Calculated properties

NpOI(001) slab (P4/nmm, No. 129), outermost layer I, subsurface Np, from the bulk band edges by r2SCAN+rVV10 => E_vac − E_VBM 4.48 eV
Ni3Al7(110) slab (Im-3m, No. 229), outermost layer a half layer of Al, subsurface Ni by r2SCAN meta-GGA => work function Φ 4.17 eV
Cu2AlBSe4 (I-4), Mg on Al's site, in the growth that favours it most by r2SCAN with HSE06 band edges => defect formation enthalpy with the Fermi energy at midgap -0.27 eV
Fe4O(PO4)2(001) slab (P21/c, No. 14), outermost layer O, subsurface a half layer of Fe2O6 and FeP by r2SCAN+U => energy of filled surface states above the top of the valence band 0.10 eV, direction-averaged surface stress (tensile positive) 1.1 N/m
Ga(SO4)F(100) slab (P-1, No. 2), outermost layer a half layer of O, subsurface S, a half layer of O and O, from the bulk band edges by r2SCAN meta-GGA => E_vac − E_VBM 10.54 eV
CrSbSe3 (Pnma), (101) surface, ending in Sb over half a plane of Se and Se, from the bulk band edges by r2SCAN+rVV10 => E_vac − E_VBM 4.24 eV
SrIr2Ge2(103) slab (I4/mmm, No. 139), outermost layer Ir, subsurface Ge by r2SCAN meta-GGA => shift of the outer Ir atoms toward the vacuum, relative to the slab midplane -0.38 Å
trirutile Ta2VO6(100) slab, outermost layer 2 O, subsurface O by r2SCAN+U => on-site magnetic moment μ of the outermost V atoms 2.18 Bohr magnetons
wurtzite BeTe, copper in an interstitial position, in the growth that favours it most by r2SCAN with HSE06 band edges => defect formation enthalpy with the Fermi energy at midgap 2.24 eV
Y2RuAu (P4/mmm), neutral Ru vacancy, Ru-rich by r2SCAN meta-GGA => ΔE_f 1.03 eV
ordered Hf0.5Zr0.5O2 (Pc, No. 7), defect pair of a lanthanum-for-hafnium substitution and a magnesium-for-hafnium substitution, an ordered alloy by HSE06 hybrid DFT => metastable trap level E_t − E_v (-/2-) 1.99 eV, metastable trap depth E_c − E_t (-/2-) 3.59 eV, metastable trap level E_t − E_v (2-/3-) 1.44 eV, metastable trap depth E_c − E_t (2-/3-) 4.14 eV
BaMgCoF6(111) slab (C2/c, No. 15), outermost layer F, subsurface F and Mg, from the bulk band edges by r2SCAN+U => E_vac − E_VBM 6.33 eV